We ran r2SCAN meta-GGA on SrCaGe (space group Pnma) (at 600 K) and found that its frequency ω at which the normalized cumulative κL of 100 nm grains reaches 50% is 50 cm-1 and its frequency ω at which the normalized cumulative κL of 100 nm grains reaches 90% is 114 cm-1.
We ran r2SCAN+U on rhombohedral NiHfF₆ (space group R3̄) (at 300 K) and found that its frequency ω at which the normalized cumulative κL of 100 nm grains reaches 50% is 65 cm-1 and its frequency ω at which the normalized cumulative κL of 100 nm grains reaches 90% is 194 cm-1.
When rhombohedral MgNi₄O₈ (space group R3̄m) (at 300 K) is calculated with r2SCAN+U, the frequency ω at which the normalized cumulative κL of 100 nm grains reaches 50% is 131 cm-1 and the frequency ω at which the normalized cumulative κL of 100 nm grains reaches 90% is 339 cm-1.
We ran r2SCAN+rVV10 on Ca5Sb3F (space group I4/mcm) (at 300 K) and found that its frequency ω at which the normalized cumulative κL of 100 nm grains reaches 50% is 53 cm-1 and its frequency ω at which the normalized cumulative κL of 100 nm grains reaches 90% is 164 cm-1.
We ran r2SCAN+U on trigonal RbFe(SO₄)₂ (space group P3̄) (at 300 K) and found that its frequency ω at which the normalized cumulative κL of 100 nm grains reaches 50% is 69 cm-1 and its frequency ω at which the normalized cumulative κL of 100 nm grains reaches 90% is 296 cm-1.
We ran r2SCAN+rVV10 on tetragonal BaS₃ (space group P4̄2₁m) (at 600 K) and found that its frequency ω at which the normalized cumulative κL of 100 nm grains reaches 50% is 51 cm-1 and its frequency ω at which the normalized cumulative κL of 100 nm grains reaches 90% is 92 cm-1.
We ran r2SCAN meta-GGA on rhombohedral Ba₂Pt₃O₈ (space group R3̄m) (at 300 K) and found that its frequency ω at which the normalized cumulative κL of 100 nm grains reaches 50% is 78 cm-1 and its frequency ω at which the normalized cumulative κL of 100 nm grains reaches 90% is 222 cm-1.
We ran r2SCAN+U on CoIn2TeO8 (space group Cmmm) (at 300 K) and found that its frequency ω at which the normalized cumulative κL of 100 nm grains reaches 50% is 102 cm-1 and its frequency ω at which the normalized cumulative κL of 100 nm grains reaches 90% is 280 cm-1.
We ran r2SCAN meta-GGA on monoclinic FeAs₄ (space group C2/m) (at 600 K) and found that its frequency ω at which the normalized cumulative κL of 100 nm grains reaches 50% is 105 cm-1 and its frequency ω at which the normalized cumulative κL of 100 nm grains reaches 90% is 207 cm-1.
When cubic Gd₃Au₃Bi₄ (space group I4̄3d) (at 300 K) is calculated with r2SCAN+rVV10, the frequency ω at which the normalized cumulative κL of 100 nm grains reaches 50% is 29 cm-1 and the frequency ω at which the normalized cumulative κL of 100 nm grains reaches 90% is 83 cm-1.
When Ni3(AsO4)2 (space group Cmce) (at 600 K) is calculated with r2SCAN+U, the frequency ω at which the normalized cumulative κL of 100 nm grains reaches 50% is 92 cm-1 and the frequency ω at which the normalized cumulative κL of 100 nm grains reaches 90% is 202 cm-1.
When orthorhombic K₂NaAlP₂ (space group Ibam) (at 300 K) is calculated with r2SCAN+rVV10, the frequency ω at which the normalized cumulative κL of 100 nm grains reaches 50% is 68 cm-1 and the frequency ω at which the normalized cumulative κL of 100 nm grains reaches 90% is 202 cm-1.